Task: estimate the r2SCANh result for V₈RhY₇O₃₂ (I4̄, tetragonal).
Answer: enthalpy of formation -3.06 eV atom⁻¹

Q: What does HSE06 hybrid DFT give for LiSrB3S6 (Cc)?
A: The theoretical smallest direct gap is 3.95 eV and the bandgap calculated with spin–orbit coupling (SOC) is 3.87 eV.

Q: What does r2SCAN meta-GGA give for interstitial N in Sm3Ru (Pnma) (remark: 4f moments left out)?
A: The N binding energy (one added atom) is 3.23 eV, the volume change on inserting one N atom is -0.5 Å^3 and the Δμ_tot of the cell upon incorporation of a single N atom is 0.00 μ_B.

Q: What does vdW-DF3-opt2 give for Y₃C (R3̄m, rhombohedral)?
A: The magnetic moment per atom is 0.00 Bohr magnetons per atom.

Task: estimate the r2SCAN meta-GGA result for Ag16PdTa15O48 (R-3).
Answer: magnetic moment per atom 0.00 Bohr magnetons per atom

Q: What does r2SCAN+rVV10 give for a (112̄2) slab of BiAg₃Se₃ (P3̄1m, trigonal)?
A: The surface formation energy is 0.37 J/m^2.

Task: estimate the the study of adsorption in HSE06 (starting from r2SCAN's structures) result for a (100) slab of CaSc₂O₄ (calcium scandium oxide) (Pnma, orthorhombic).
Answer: energy of fluorine adsorption with the Heyd–Scuseria–Ernzerhof (HSE06) functional 0.394 eV

Q: What does r2SCAN+rVV10 give for NaScS₂O₈ (C2/m, monoclinic)?
A: The bulk modulus B is 42 GPa.

Task: estimate the r2SCAN+rVV10 result for (NH4)2C4O6N8·2H2O (P-1).
Answer: enthalpy of formation -0.38 eV atom⁻¹

Task: estimate the r2SCAN meta-GGA result for Sr2LaTa3O11 (Immm).
Answer: magnetic moment per atom 0.00 Bohr magnetons per atom

Q: What does r2SCAN meta-GGA give for a (011̄2) slab of NiMgSb₂ (P3̄m1, trigonal) (without spin polarization)?
A: The work function is 4.19 eV.

Task: estimate the r2SCAN+rVV10 result for BeZn₂O₃ (Cmc2₁, orthorhombic).
Answer: m_e* 0.33 m_e

Task: estimate the r2SCAN meta-GGA result for a (112) slab of W₂VB₄ (Immm, orthorhombic) (remark: on (112), with the saddle 0.04 eV below the gas).
Answer: ΔE‡_diss from H₂O(g) (r²SCAN) 0.00 eV

Task: estimate the r2SCAN meta-GGA result for a (112) slab of AlAu₂Pd₈ (C2/m, monoclinic).
Answer: surface formation energy 1.40 J/m^2

Task: estimate the r2SCAN meta-GGA result for Sn₂Cs₂O₃ (Pnma, orthorhombic).
Answer: density 4.71 g cm⁻³, formation energy ΔE_cp relative to the most competing phases -68 meV per atom and crystal binding energy relative to isolated atoms 3.92 eV atom⁻¹
In experiments on it, the density is 4.84 g/cm³ (orthorhombic).

Q: What does r2SCAN meta-GGA give for Pd₉TiLa₂ (P4/mmm, tetragonal)?
A: The enthalpy of formation is -0.74 eV atom⁻¹.

Q: What does r2SCAN+rVV10 give for RaCaNi (P21/m)?
A: The modulus of elasticity in shear is 7 GPa and the Young modulus is 19 GPa.

Task: estimate the r2SCAN meta-GGA result for Sc₄Sb₃ (I4̄3d, cubic).
Answer: enthalpy of formation -1.02 eV atom⁻¹

Task: estimate the r2SCAN+rVV10 result for the (310) surface of Hg2CdTe2Se (Cmc21).
Answer: surface formation energy 0.27 J/m^2

Task: estimate the r2SCAN meta-GGA result for MgZr4C3 (R-3m).
Answer: enthalpy of formation -0.80 eV atom⁻¹

Task: estimate the r2SCAN meta-GGA result for MnSiF6 (R-3).
Answer: bulk modulus B 27 GPa

Q: What does HSE06 hybrid DFT give for CaV2O5 (Pmmn)?
A: The mean atomic volume is 12.6 Å3/atom.

Q: What does band alignment in G0W0 (on r2SCAN's bands) give for a (100) slab of gamma-lithium metaaluminate?
A: The ionization energy (G0W0) is 9.05 eV and the electron affinity χ of the lowest-energy surface from G_0W_0 is 0.76 eV.

Task: estimate the r2SCAN meta-GGA result for the neutral N vacancy in TaSc₃N₄ (Cmmm, orthorhombic) (N-rich chemical potentials).
Answer: energy of formation 3.91 eV